First-principles data

1. amorphous In-Ga-Zn oxide (In:Ga:Zn = 3:1:2), O atom (bonded to 2 In and 2 Zn at 1.92 to 2.19 Å), defect-free, quenched sample 5: r2SCAN with semicore states (remark: such values missed their lab check; a learned potential made the glass) nuclear quadrupole coupling constant C_Q of ¹⁷O -2.73 MHz
2. amorphous Ga2O3 (a-Ga2O3), Ga atom (neighbours O at 1.85, 1.86 and 1.87 Å; H at 1.93 Å; nearest metal Ga at 2.71 Å; 1.65 Å from the defect) at an O vacancy holding one H (charge 0; as H on metal; the missing O was bonded to 3 Ga; nearest metals Ga at 1.6 Å, Ga at 1.8 Å, Ga at 2.0 Å, Ga at 3.2 Å and Ga at 3.4 Å): r2SCAN (remark: a learned potential made the glass; this form is never the stable one in HSE06) s contribution to the local spin moment in the PAW sphere 0.061 electrons, on-site p spin magnetisation within the PAW radius 0.061 electrons, local d spin magnetization in the PAW sphere 0.010 electrons
3. the gas-phase dissociative ionization e⁻ + Ir(EtCp)(cod) → Ir(cod)⁺ + EtCp + 2 e⁻, cod: 1,5-cyclooctadiene: ωB97M-V//ωB97X-D3(BJ) (remark: not checked against measurements) thermochemical threshold at 0 K 10.96 eV
4. decomposition of surface-bound HCOOH to surface-bound HCOO and H on Mo(110) with 5.3 coadsorbed Cl atoms per nm², supercell area of 1.12 nm²: harmonic transition-state theory on r2SCAN+rVV10//rev-vdW-DF2 (remark: the same calculation in rev-vdW-DF2 missed its lab check on clean surfaces' barriers; the barrier may be too high, as the path starts above the reactants' lowest state; the layer rearranges into a higher form than its reference, and a lower one may exist; any barrier to entering the layer is left out) log₁₀ of the reaction probability per gas-surface collision at 300 °C, without blocking by the layer 0.0
5. elementary step Al(CH3CH(CH2)CH3)(Cp)* → Al(CH3CH(CH2)CH3)* + (Cp)* on the mixed Al/Sc termination of Al3Sc(111): harmonic transition-state theory on rev-vdW-DF2 (remark: this method missed its lab check on barriers) log₁₀ of the forward rate constant kf (s⁻¹) at 200 °C 10.6, log₁₀ of the forward rate constant kf (s⁻¹) at 300 °C 10.9, log₁₀ of the forward rate constant kf (s⁻¹) at 400 °C 11.2, base-10 logarithm of the per-site reverse rate constant in s⁻¹ at 300 °C and unit coverages 3.0
6. amorphous In-Ga-Zn oxide (In:Ga:Zn = 1:3:2), O vacancy (charge +1; the missing O was bonded to 1 In, 1 Ga and 1 Zn; nearest metals Zn at 1.7 Å, Ga at 1.9 Å, In at 2.6 Å, Ga at 3.0 Å and Ga at 3.0 Å): HSE06 on r2SCAN geometries (remark: not checked against measurements; a learned potential made the glass; this form is never the stable one in HSE06) overall ESR hyperfine broadening from In, Ga and H nuclei (standard deviation σ) 70.1 mT, standard deviation of the full EPR spectrum due to In, Ga and H hyperfine splittings excluding the largest-contributing nucleus 9.5 mT, normalized participation ratio of the spin density (~170-atom cell) 0.039
7. Zr-Al-Sn compound Zr5AlSn3 (space group P6_3/mcm, hexagonal), geometry optimized at the r²SCAN level: HSE06 + Boltzmann transport with a constant mean free path (remark: not checked against measurements) orbital MR (B ⊥ I, Bλ = 100 T nm, three-axis average) 4.3 %, orbital MR (B ⊥ I, Bλ = 1000 T nm, three-axis average) 84 %, orbital contribution to the longitudinal magnetoresistance at Bλ = 100 T nm, averaged over x, y and z 1.7 %, orbital contribution to the longitudinal magnetoresistance at Bλ = 1000 T nm, averaged over x, y and z 25 %
8. F on O's site in amorphous In-Zn oxide (In:Zn = 5:1), at an O site originally bonded to In at 2.04 Å, In at 2.11 Å, In at 2.15 Å: HSE06 (relaxed in HSE06) (remark: a learned potential made the glass; not checked against measurements; one site in one model) energy of the oxygen vacancy filling reaction with half a molecule of F2 (defect charge 0 unfilled and +1 filled, Fermi level at the conduction band minimum, negative if favoured) -4.76 eV, energy of the oxygen vacancy filling reaction with half a molecule of F2 (defect charge +2 unfilled and +1 filled, Fermi level at the conduction band minimum, negative if favoured) -4.27 eV